Computed values

solid C9H19BN2 (SMILES [BH3-]c1n(C(C)C)cc[n+]1C(C)C), molecular solid, P21/c, 4 f.u. per primitive cell by r2SCAN+rVV10//rev-vdW-DF2 (remark: the same calculation in rev-vdW-DF2 missed its lab check on differences between like compounds; melting and decomposition are ignored; a very soft mode may overstate the entropy and pressure) -> log10 VP (Pa, 25 °C) -1.8, log10 VP (Pa, 50 °C) -0.3, log10 VP (Pa, 100 °C) 2.1, log10 VP (Pa, 150 °C) 3.9, temperature for a sublimation pressure of 1 Torr 375 K